{"formula": "Mg4Ga2N", "sg": "I41/amd", "case": "(110) surface, 6.0 Å film", "xc": "HSE12", "DOS within ~0.2 eV of EF [states/eV per atom]": 0.278}
{"formula": "InSSc2", "case": "(11-20) thin film, approximately 9 Å thick, indexed in the ordered unit cell, with Se on the outermost S sites", "xc": "HSE06 hybrid DFT", "DOS within ~0.2 eV of EF [states/eV per atom]": 0.494}
{"formula": "Ti5Zn2Al", "sg": "I4/mmm", "case": "(100) surface, 9.9 Å film", "xc": "BEEF-vdW", "DOS within ~0.2 eV of EF [states/eV per atom]": 1.269}
{"formula": "Bi2U(100) surface", "sg": "P4/nmm", "case": "4.4 Å thick layer", "xc": "DFT (PBEsol)", "remark": "not the ground state; doubtful", "DOS within ~0.2 eV of EF [states/eV per atom]": 2.656}
{"formula": "Au2MgSc", "sg": "P63/mmc", "xc": "vdW-DF2", "DOS within ~0.2 eV of EF [states/eV per atom]": 0.693}
{"formula": "RhIn2", "sg": "Fm-3m", "xc": "DFT (PBEsol)", "DOS within ~0.2 eV of EF [states/eV per atom]": 0.510, "Fermi velocity averaged over the Fermi surface [10⁵ m/s]": 8.547, "Hill-averaged shear modulus GH [GPa]": 31.89, "Young's modulus (Voigt–Reuss–Hill average) [GPa]": 87.17, "elastic stiffness c11 [GPa]": 151.4, "elastic stiffness c12 [GPa]": 87.88}
{"formula": "In3AsS2", "sg": "Immm", "case": "(010) surface, 11.1 Å film", "xc": "DFT-LDA", "remark": "doubtful", "DOS within ~0.2 eV of EF [states/eV per atom]": 0.207}
{"formula": "MoTaW2", "sg": "F-43m", "xc": "HLE17", "DOS within ~0.2 eV of EF [states/eV per atom]": 0.510, "Fermi velocity averaged over the Fermi surface [10⁵ m/s]": 6.908}
{"formula": "TiTe2", "sg": "R-3m", "xc": "rVV10", "DOS within ~0.2 eV of EF [states/eV per atom]": 0.521, "Fermi velocity averaged over the Fermi surface [10⁵ m/s]": 3.735}
{"formula": "Ti2GeSi3", "sg": "Pmm2", "case": "(110) surface, 6.7 Å film", "xc": "DFT (PBEsol)", "DOS within ~0.2 eV of EF [states/eV per atom]": 0.638}
{"formula": "V9Cu", "sg": "Cmmm", "case": "(010) surface, 4.0 Å film", "xc": "r2SCAN+rVV10", "DOS within ~0.2 eV of EF [states/eV per atom]": 1.473}
{"formula": "Sc2Rh4ZnSn", "sg": "R-3m", "xc": "optPBE-vdW", "DOS within ~0.2 eV of EF [states/eV per atom]": 0.217}
{"formula": "Nb2CSb", "sg": "R-3m", "case": "(11-20) surface, 6.5 Å film", "xc": "r2SCAN meta-GGA", "DOS within ~0.2 eV of EF [states/eV per atom]": 0.751}
{"formula": "HfNiRuSi2(100) surface", "sg": "I-4m2", "case": "3.8 Å thick layer", "xc": "HSE06 hybrid DFT", "DOS within ~0.2 eV of EF [states/eV per atom]": 0.297}
{"formula": "YCoRuGe2", "sg": "I-4m2", "case": "(100) surface, 6.1 Å film", "xc": "rev-vdW-DF2", "DOS within ~0.2 eV of EF [states/eV per atom]": 0.925}
{"formula": "Ti2Mo3", "sg": "C2/m", "xc": "r2SCAN meta-GGA", "DOS within ~0.2 eV of EF [states/eV per atom]": 1.008}
{"formula": "B2Co2Nb", "sg": "Cmc21", "xc": "r2SCAN meta-GGA", "DOS within ~0.2 eV of EF [states/eV per atom]": 0.694}
{"formula": "CoV7(100) surface", "sg": "I4/mmm", "case": "4.1 Å thick layer", "xc": "HSE06 hybrid DFT", "DOS within ~0.2 eV of EF [states/eV per atom]": 1.028}
{"formula": "MgSb2Sn2(100) surface", "sg": "Cmc21", "case": "9.5 Å thick layer", "xc": "r2SCAN meta-GGA", "DOS within ~0.2 eV of EF [states/eV per atom]": 0.199}
{"formula": "Al5Mn2V", "sg": "I4/mmm", "xc": "DFT (PBEsol)", "DOS within ~0.2 eV of EF [states/eV per atom]": 0.441, "spin polarization near EF [%]": -42.48, "Hill-averaged shear modulus GH [GPa]": 91.78, "Young's modulus (Voigt–Reuss–Hill average) [GPa]": 224.9, "elastic stiffness c11 [GPa]": 227.5, "elastic stiffness c12 [GPa]": 101.3}
{"formula": "CoPt8", "sg": "I4/mmm", "xc": "HSE06 hybrid DFT", "DOS within ~0.2 eV of EF [states/eV per atom]": 0.602, "spin polarization near EF [%]": -1.05, "largest local magnetic moment (spin contribution) [μ_B]": 2.516}
{"formula": "In2NNi6(111) surface", "sg": "Fm-3m", "case": "8.7 Å thick layer", "xc": "r2SCAN meta-GGA", "DOS within ~0.2 eV of EF [states/eV per atom]": 0.700}
{"formula": "Au8Pd3(100) surface", "sg": "C2/m", "case": "8.6 Å thick layer", "xc": "DFT (PBEsol)", "DOS within ~0.2 eV of EF [states/eV per atom]": 0.339}
{"formula": "IrRh2NiAl4", "sg": "R-3m", "xc": "r2SCAN+rVV10", "DOS within ~0.2 eV of EF [states/eV per atom]": 0.620}
{"formula": "MoNNb", "sg": "P4/nmm", "xc": "MVS", "DOS within ~0.2 eV of EF [states/eV per atom]": 0.291}
{"formula": "CaGa5Sc4(101) surface", "sg": "P4/mmm", "case": "9.9 Å thick layer", "xc": "DFT-LDA", "DOS within ~0.2 eV of EF [states/eV per atom]": 0.732}
{"formula": "In5Sr(100) surface", "sg": "Cmmm", "case": "4.7 Å thick layer", "xc": "WC", "remark": "doubtful", "DOS within ~0.2 eV of EF [states/eV per atom]": 0.651}
{"formula": "NiP2Si(11-20) surface", "sg": "P3m1", "case": "6.9 Å thick layer", "xc": "HSE06 hybrid DFT", "DOS within ~0.2 eV of EF [states/eV per atom]": 0.361}
{"formula": "Bi2HfP2Ti3(11-20) surface", "sg": "P3m1", "case": "7.3 Å thick layer", "xc": "r2SCAN+D3(BJ)+SOC", "DOS within ~0.2 eV of EF [states/eV per atom]": 0.665}
{"formula": "CuGaY4Zn2", "sg": "R-3m", "xc": "HSE03", "DOS within ~0.2 eV of EF [states/eV per atom]": 0.711}
{"formula": "Se3YZr", "sg": "P21/m", "xc": "HSE06 hybrid DFT", "DOS within ~0.2 eV of EF [states/eV per atom]": 0.497}
{"formula": "NiSbTe(001) surface", "sg": "P213", "case": "9.4 Å thick layer", "xc": "N12", "DOS within ~0.2 eV of EF [states/eV per atom]": 0.476}